BaPt4Zn9 (space group I4/mcm, tetragonal) | r2SCAN | Pt–Zn nearest-neighbor distance: 2.55 Å | d_NN(Zn–Zn): 2.57 Å | Ba–Zn nearest-neighbor distance: 3.53 Å
K2Ag4Se3 (space group C2/m) | r2SCAN | Ag–Se nearest-neighbor distance: 2.59 Å | K–Se nearest-neighbor distance: 3.27 Å
CsAlAs2O7 (space group P-1) | r2SCAN | As–O nearest-neighbor distance: 1.65 Å | Al–O nearest-neighbor distance: 1.90 Å | Cs–O nearest-neighbor distance: 2.98 Å
CaAcAl3O7 (space group P21) | r2SCAN | Al–O nearest-neighbor distance: 1.73 Å | Ca–O nearest-neighbor distance: 2.38 Å | Ac–O nearest-neighbor distance: 2.55 Å
Ba4(CN2)N2 (space group Pnma) | r2SCAN | C–N nearest-neighbor distance: 1.23 Å | Ba–N nearest-neighbor distance: 2.56 Å
YS2 (space group Pnma) | r2SCAN | d_NN(S–S): 2.10 Å | Y–S nearest-neighbor distance: 2.78 Å
BaNi6P2 (space group P4/mmm, tetragonal) | r2SCAN | Ni–P nearest-neighbor distance: 2.18 Å | d_NN(Ni–Ni): 2.44 Å | Ba–P nearest-neighbor distance: 3.37 Å
PtCu2Au6 (space group C2/m, monoclinic) | r2SCAN | d_NN(Cu–Cu): 2.66 Å | Cu–Au nearest-neighbor distance: 2.67 Å | Pt–Au nearest-neighbor distance: 2.85 Å
Rh2PtZn3 (space group P4/mmm, tetragonal) | r2SCAN | Rh–Zn nearest-neighbor distance: 2.57 Å | Pt–Zn nearest-neighbor distance: 2.64 Å
CrAsSe (space group P213) | r2SCAN | As–Se nearest-neighbor distance: 2.43 Å | Cr–As nearest-neighbor distance: 2.54 Å
Ca3Pt2As4 (space group C2/m, monoclinic) | r2SCAN | Pt–As nearest-neighbor distance: 2.41 Å | Ca–Pt nearest-neighbor distance: 3.07 Å | Ca–As nearest-neighbor distance: 3.11 Å
Zr2NbPd (space group P4/mmm, tetragonal) | r2SCAN | Zr–Pd nearest-neighbor distance: 2.92 Å | Zr–Nb nearest-neighbor distance: 2.93 Å
Sn4GeTe5 (space group I4) | r²SCAN+rVV10 | Ge–Te nearest-neighbor distance: 2.78 Å | Sn–Te nearest-neighbor distance: 3.02 Å
Zr2Au6Al (space group C2/m, monoclinic) | r2SCAN | Au–Al nearest-neighbor distance: 2.84 Å | Zr–Au nearest-neighbor distance: 2.85 Å
TlCuCr4Se8 (space group F-43m, cubic) | r2SCAN | Cu–Se nearest-neighbor distance: 2.47 Å | Cr–Se nearest-neighbor distance: 2.53 Å | Tl–Se nearest-neighbor distance: 2.62 Å
ZrRh5Al4 (space group P4/mmm) | r2SCAN | Rh–Al nearest-neighbor distance: 2.55 Å | Zr–Rh nearest-neighbor distance: 2.88 Å
Y2CuSn (space group Amm2, orthorhombic) | r2SCAN | Cu–Sn nearest-neighbor distance: 2.74 Å | Y–Cu nearest-neighbor distance: 3.07 Å
Rb3K4LiCl8 (space group C2/m) | r²SCAN+rVV10 | Li–Cl nearest-neighbor distance: 2.82 Å | K–Cl nearest-neighbor distance: 3.06 Å | Rb–Cl nearest-neighbor distance: 3.18 Å
ScMgCu10 (space group Pmmm, orthorhombic) | r2SCAN | d_NN(Cu–Cu): 2.39 Å | Mg–Cu nearest-neighbor distance: 2.76 Å | Sc–Cu nearest-neighbor distance: 2.80 Å
BaSr2Al6 (space group P6/mmm) | r2SCAN | d_NN(Al–Al): 2.57 Å | Sr–Al nearest-neighbor distance: 3.61 Å | Ba–Al nearest-neighbor distance: 3.63 Å
Eu2Si (space group Pnma, orthorhombic) | r2SCAN | Eu–Si nearest-neighbor distance: 3.05 Å
HfCu4Ag (space group F-43m, cubic) | r2SCAN | d_NN(Cu–Cu): 2.43 Å | Cu–Ag nearest-neighbor distance: 2.86 Å | Hf–Cu nearest-neighbor distance: 2.86 Å
Ba4TiAs4 (space group P42/nmc, tetragonal) | r²SCAN+rVV10 | Ti–As nearest-neighbor distance: 2.48 Å | Ba–As nearest-neighbor distance: 3.34 Å
Ag8AuTe6 (space group R-3, rhombohedral) | r²SCAN+rVV10 | Ag–Te nearest-neighbor distance: 2.78 Å | d_NN(Ag–Ag): 2.80 Å | Au–Te nearest-neighbor distance: 2.89 Å